First-principles data

Calculations on the band of the symmetric N-H stretch of weakly hydrogen-bonded NH2 bonded to Si (one mode per cell) at the reacting site after the step N-H* + N-HfCl3* → (N)2HfCl2* + HCl (earlier: HfCl4 binds at N-H and loses Cl as HCl) on β-Si3N4(0001) with 6.0 NH2 and 6.0 NH per nm² (1.5 nm² cell) with PBEsol (remark: another conformer than in r2SCAN+rVV10; the product may have lower forms) yield a mean length of the bonds involved in the stretch of 1.017 Å.

With r2SCAN+rVV10, we obtain for the band of the Si-O stretch of OH bonded to Hf and Si (one mode per cell) at the reacting site after the step Hf-O-H* + ZrCl4 → Hf-O-ZrCl3* + HCl (earlier: HfCl4 binds at O-H and loses Cl as HCl, then H2O replaces the grafted group's Cl with OH, releasing HCl (three times)) on α-cristobalite SiO2(101) with 4.9 single silanols per nm² (1.6 nm² cell) (remark: the product may have lower forms) a mean length of the bonds involved in the stretch of 1.686 Å and a bond-projected interatomic force constant in Cartesian coordinates of 17.3 eV/Å².

Calculations on the band of the O-C stretch of CH3 bonded to O (mixed with the C-C stretch of CH2 bonded to C and Si; 3 modes per cell) at the reacting site after the step Si-H* + Si(nPr)(OMe)3 → Si-Si(nPr)(OMe)2* + MeOH on Si(100)-(2×1):H with one H bonded to each Si of every dimer (slab model with a cell area of 1.2 nm²) with PBEsol (remark: the product may have lower forms) yield a mean length of the bonds involved in the stretch of 1.418 Å.

Calculations on the band of the C-C stretch of CH bonded to two C and Pt (the 2nd highest in wavenumber of 3 such; one mode per cell) at the reacting site after the step Pt(MeCp)Me3 → C9H15Pt* + H* (Pt(MeCp)Me3 dissociates at a C-H bond of the ring's methyl) on clean Ir(111) (slab model with a cell area of 1.0 nm²) with rev-vdW-DF2 (remark: the product may have lower forms) yield a mean length of the bonds involved in the stretch of 1.430 Å.

With r2SCAN+rVV10, we obtain for the band of the O-C stretch of CH2 bonded to C and O (mixed with the C-C stretch of CH3 bonded to C; 2 modes per cell) at the reacting site after the step O-H* + Si(OEt)4 → O-Si(OEt)3* + EtOH on a-InGaZnO4 terminated by OH at an areal density of 6.9 nm⁻² (slab model with a cell area of 1.2 nm²) (remark: one small patch, and a learned potential made the glass; the product may have lower forms) a mean length of the bonds involved in the stretch of 1.441 Å, a bond-projected interatomic force constant in Cartesian coordinates of 17.6 eV/Å² and a share of the assigned vibration in the band of 53 %.

With PBEsol, we obtain for the band of the antisymmetric Ti-Cl stretch of Cl bonded to Ru and Ti (one mode per cell) at the reacting site after the step TiCl3* → TiCl2* + Cl* (earlier: TiCl4 dissociates at its bond to Cl) on clean Ru(0001) (slab model with a cell area of 1.0 nm²) (remark: the product may have lower forms) a mean length of the bonds involved in the stretch of 2.319 Å.

Calculations on the band of the symmetric Si-C stretch of CH3 bonded to Si (mixed with the symmetric Si-O stretch of O bonded to two Si; the higher in wavenumber of 2 such; one mode per cell) at the reacting site after the step O-H* + SiMe3(NMe2) → O-SiMe3* + HNMe2 on Si0.5Ge0.5(100) with OH on the Si atom and H on the Ge atom of every dimer, alternating sides along the row (slab model with a cell area of 1.2 nm²) with rev-vdW-DF2 (remark: one random arrangement of the alloy; the product may have lower forms) yield a mean length of the bonds involved in the stretch of 1.876 Å.

Calculations on the band of the antisymmetric La-O stretch of OH bonded to three La (mixed with the bend of OH bonded to three La; one mode per cell) at the reacting site before the step O-H* + SiMe3(NMe2) → O-SiMe3* + HNMe2 on hydroxylated hexagonal La2O3(0001) with 10.0 × 10¹⁴ OH per cm² (slab model with a cell area of 1.2 nm²) with rev-vdW-DF2 (remark: one of several forms of this termination) yield a mean length of the bonds involved in the stretch of 2.491 Å.

Calculations on the band of the S-H stretch of SH bonded to three Mo (one mode per cell) at the reacting site after the step H2S → SH* + H* (H2S dissociates at a bond to H) on O/Mo(110) (2×1), 0.5 ML in threefold hollow sites (slab model with a cell area of 1.1 nm²) with r2SCAN+rVV10 (remark: the product may have lower forms) yield a mean length of the bonds involved in the stretch of 1.359 Å and a bond-projected interatomic force constant in Cartesian coordinates of 21.7 eV/Å².

With PBEsol, we obtain for the band of the Hf-O stretch of OH bonded to Hf (mixed with the bend of OH bonded to Hf; 2 modes per cell) at the reacting site before the step O-H* + HfCl4 → O-HfCl3* + HCl on a-HfO2 terminated by OH at an areal density of 6.7 nm⁻² (slab model with a cell area of 1.2 nm²) (remark: one small patch, and a learned potential made the glass) a mean length of the bonds involved in the stretch of 2.013 Å.

With PBEsol, we obtain for the band of the O-H stretch of OH bonded to two Al (the lower in wavenumber of 2 such; one mode per cell) at the reacting site before the step Ru(chd)(CO)3 → Ru(chd)(CO)2* + CO (chd = 1,3-cyclohexadiene) on hydroxyl-covered (0001) face of alpha-Al2O3 with 15.3 bridged OH groups/nm² (slab model with a cell area of 1.4 nm²) a mean length of the bonds involved in the stretch of 0.973 Å.

Calculations on the band of the symmetric C-H stretch of CH3 bonded to N (one mode per cell) at the reacting site after the step SiMe3(NMe2) → SiMe3* + NMe2* on pristine m-ZrO2(-111) surface (slab model with a cell area of 1.3 nm²) with PBEsol (remark: the product may have lower forms) yield a mean length of the bonds involved in the stretch of 1.110 Å.

Calculations on the band of the Ge-H stretch of GeH bonded to three Ge (2 modes per cell) at the reacting site after the step B2H6(g) → BH3* + BH3(g) (at two bonded surface atoms (bare Ge and bare Ge)) on H-terminated Ge(110) (apart from the reaction site) (slab model with a cell area of 1.4 nm²) with r2SCAN+rVV10 (remark: the product may have lower forms) yield a mean length of the bonds involved in the stretch of 1.542 Å and a bond-projected interatomic force constant in Cartesian coordinates of 14.9 eV/Å².

Calculations on the band of the Si-H stretch of SiH bonded to three Si (one mode per cell) at the reacting site before the step H* + H* → H2(g) (at the two atoms of one dimer (Si-H and Si-H)) on otherwise clean Si0.75Ge0.25(001)-2×1 (2.4 nm² cell) with r2SCAN+rVV10 yield a mean length of the bonds involved in the stretch of 1.491 Å and a bond-projected interatomic force constant in Cartesian coordinates of 16.3 eV/Å².